platinum telluride (Pt2Te) [P63/mmc], (0001) surface, 4.3 Å thin film by HSE06 => calculated band-gap energy 0.00 eV
AgAl3 [P4/nmm], (110) surface, 6.1 Å film by r2SCAN => calculated band-gap energy 0.00 eV
Ta-W compound Ta5W [Cmmm], (010) surface, 13.8 Å thin film by r2SCAN => calculated band-gap energy 0.00 eV
vanadium sulfide (V2S) [P4/nmm] by vdW-DF2 => calculated band-gap energy 0.00 eV
VZrCN [R-3m], (11-20) surface, 6.2 Å film by PBEsol+DMFT => calculated band-gap energy 0.00 eV
titanium gallium nitride (Ti2GaN) [R3m], (11-20) surface, 5.9 Å thin film by BEEF-vdW => calculated band-gap energy 0.00 eV
NaCd4As3 [R-3m], (11-20) surface, 11.1 Å film by HSE06 => calculated band-gap energy 0.25 eV
CrSCl [P3m1], 2D sheet, 3-layer slab by HSE06 => calculated band-gap energy 1.65 eV
iron phosphide (FeP4) [C2221] by r²SCAN+rVV10 => calculated band-gap energy 1.10 eV; vs expt.: FeP4 (monoclinic, P21/c): band gap 0.32 eV (300 K, thermal gap, twice the resistivity activation energy, resistivity vs temperature)
In2GeTe(110) slab [I-42d], 6.8 Å thin film by HISS => calculated band-gap energy 1.00 eV
La3PSe2(010) slab [C2/m], 6.4 Å thin film by r²SCAN+SOC => calculated band-gap energy 0.00 eV
Mo-Co-Ni compound MoCoNi2, (001) surface slab, ~8 Å thick ({0001} of the parent hexagonal lattice), outermost Co replaced by Ir by PBEsol => calculated band-gap energy 0.00 eV
RhNi [I41/amd], (100) surface, 3.6 Å film by HSE06 => calculated band-gap energy 0.00 eV
SrAgAl2Si [Imm2], (100) surface, 4.2 Å film by v2-sregTM => calculated band-gap energy 0.00 eV
Nb-W compound Nb4W5 [I4/mmm] by HSE06 => calculated band-gap energy 0.00 eV
La-Au-Ag compound La3AuAg3 [Imm2], (010) surface, 9.4 Å thin film by HSE03 => calculated band-gap energy 0.00 eV
ScBN2 [P3m1] by GW (G₀W₀@r²SCAN) => calculated band-gap energy 3.11 eV
Rh-Co-Ni compound RhCo2Ni [P4mm], (110) surface, 3.6 Å thin film by HSE06 => calculated band-gap energy 0.00 eV
calcium tin telluride (Ca2SnTe3) [P-3m1], (11-20) surface, 6.7 Å thin film by HISS => calculated band-gap energy 0.65 eV
niobium cobalt phosphide (NbCoP) [P-62m], (10-10) surface, 15.6 Å thin film by HISS => calculated band-gap energy 0.00 eV
Pd-Ni-Al compound PdNi2Al3 [P4/mmm], (110) surface, 4.1 Å thin film by HSE03 => calculated band-gap energy 0.00 eV
V-Co compound VCo5 [Cmmm], (100) surface, 8.7 Å thin film by vdW-DF-cx (remark: doubtful) => calculated band-gap energy 0.00 eV
HfVAu4 [P4/mmm] by PBEsol => calculated band-gap energy 0.00 eV
W-Cr compound WCr4 [I4/m], (110) surface, 4.6 Å thin film by LDA => calculated band-gap energy 0.00 eV